First-principles data

Within GGA-PBEsol, rock salt SrS is found to have a compression modulus of 53 GPa. Experimentally, SrS (Fm-3m) has a bulk modulus of 58 GPa.
Within r²SCAN, the (10-11) Mg4YCu2 surface in R-3m, #166 (8.1 Å film) is found to have a surface energy γ of 1.01 J/m².
An isolated sheet of ZrSnS3Se in Pmn2_1, #31 (1 layer) was studied in DFT-LDA (remark: doubtful), where its electron affinity equals 6.41 eV.
Within HSE, the (11-20) SrLaAg2Ge2 surface in P-3m1, #164 (9.1 Å film) is found to have a work function φ of 3.69 eV.